We ran PBE0-1/3 on GaAlSSe2 in Cc, No. 9 (-4.5% biaxial strain in the (001) plane) and found that its mean atomic volume is 22.3 A^3/atom. When Y2Ir2Ag in Immm, No. 71 is calculated with N12, the electronic density of states near the Fermi level (within about 0.2 eV) is 0.518 states/eV per atom. We ran r²SCAN on PtZn2Ge in P63/mmc, No. 194 and found that its electronic density of states near the Fermi level (within about 0.2 eV) is 0.171 states/eV per atom. When Y2Fe2Ga in Immm, No. 71 (on the lattice of Y2Ru2Ga) is calculated with SevenNet-0 (machine-learned potential), the min. optical phonon freq. at Γ (imag. as negative) is 83.82 cm⁻¹. We ran GFN1-xTB (tight binding) on B3N2P in Imm2, No. 44 (+1.2% biaxial strain in the (100) plane) and found that its mean atomic volume is 7.9 A^3/atom. When Na3InP2 in Ibam, No. 72 (-1% biaxial strain in the (001) plane) is calculated with PBEsol (remark: without LO-TO splitting), the ω_max(Γ) is 289 cm⁻¹. We ran HISS on Ge3Si2C in P3m1, No. 156 and found that its mean atomic volume is 17.8 A^3/atom. When BeCd3S4 in P-43m, No. 215 is calculated with r²SCAN+D4, the total (electronic + ionic) dielectric constant is 8.9. We ran MACE-MPA-0 (machine-learned potential) on Zr2TaVN4 in P3m1 and found that its min. optical phonon freq. at Γ (imag. as negative) is 86.96 cm⁻¹. When ScGe2SbSeS4 in Cm, No. 8 is calculated with HSE12+SOC (remark: doubtful: the cell and its end members may not have kept one structure), the mixing energy relative to ScGe2SbSe5 and ScGe2SbS5 in the Cm structure is 5.564 meV per atom. When HfRhPt in P63/mmc, No. 194 is calculated with PBEsol (remark: without LO-TO splitting), the ω_max(Γ) is 183 cm⁻¹. We ran rev-vdW-DF2 on NbSi in Cmcm and found that its electronic density of states near the Fermi level (within about 0.2 eV) is 0.552 states/eV per atom and its average vF is 5.113 10⁵ m/s. When ordered SrAuAs0.75P0.25 in Imm2, No. 44 is calculated with MACE-MPA-0 (machine-learned potential), the min. optical phonon freq. at Γ (imag. as negative) is 20.75 cm⁻¹. We ran mBEEF on Mo3CuAl2 in Pm, No. 6 (on the lattice of Ti3CuAl2) and found that its electronic density of states near the Fermi level (within about 0.2 eV) is 0.696 states/eV per atom. When CrTiAs2 in P-3m1, No. 164 is calculated with HSE06, the mean atomic volume is 17.1 A^3/atom. When zinc silicon nitride in R-3m, No. 166 is calculated with PET-OMAD-S+D3(BJ) (machine-learned potential), the bulk modulus K is 265 GPa.